Calculated properties

the reaction Ru(C2H5)Cp(CO)2* → Ru(CH3CH)Cp(CO)2* + H* on Ru(10-11); optB88-vdW//rev-vdW-DF2 (remark: the same calculation in rev-vdW-DF2 missed its lab check; the barrier may be far too high, as the path may not begin at the reactant's lowest pose); activation barrier from the adsorbed reactant: 0.60 eV
Rh(CH$_{2}$CHCH$_{2}$)(CO)$_{2}$* dissociation into Rh(CH$_{2}$CHCH$_{2}$)(CO)* and CO* on Rh(111) with 6.0 preadsorbed NH per nm², supercell area of 1.01 nm²; r²SCAN+rVV10//rev-vdW-DF2 (remark: the same calculation in rev-vdW-DF2 missed its lab check on clean surfaces' barriers; the layer rearranges into a higher form than its reference, and a lower one may exist; the slab's lower magnetic state isn't used); activation barrier from the adsorbed reactant: 0.10 eV; energy of the transition state relative to the gas-phase reactant: -2.76 eV; energy of the transition state less that on the clean surface, both relative to the gas: 0.78 eV